Calculated properties

| crystal | symmetry | functional | remark | density of states within about 0.2 eV of the Fermi level [states/eV per atom] |
|---|---|---|---|---|
| In₂Bi | P6/mmm, #191 | LAK | doubtful | 0.400 |